r2SCAN+rVV10 with independent particles and r2SCAN+rVV10's gap run on orthorhombic GeSe, geometry from r2SCAN plus rVV10 nonlocal correlation finished: electronic part of the relative permittivity (εel) = 13.4
r2SCAN+D3 run on HgIn2Te4 (space group I-42m) finished: electronic part of the relative permittivity (εel) = 9.78; vs expt.: electronic permittivity 8.57 (defect stannite, single crystal, in the basal plane, 300 K, infrared reflectivity)
r2SCANh run on trirutile-type Ta2MgO6 finished: electronic part of the relative permittivity (εel) = 4.45
B3LYP run on RbTiO5As (space group Pna21, no. 33) finished: electronic part of the relative permittivity (εel) = 3.27
PBE0 run on rock-salt KI finished: electronic part of the relative permittivity (εel) = 2.67; vs expt.: electronic permittivity 2.69 (rock-salt, square of optical refractive index)
r2SCAN+D3 run on PbF2 (space group Fm-3m) finished: electronic part of the relative permittivity (εel) = 3.19; vs expt.: electronic permittivity 2.9 (fluorite, approximate value)
r2SCAN+D3 run on α-Ge finished: electronic part of the relative permittivity (εel) = 16.9; vs expt.: electronic permittivity 15.8
r2SCAN meta-GGA run on beryllonite (BeNaPO4), at the r2SCAN+D4 geometry finished: electronic part of the relative permittivity (εel) = 2.44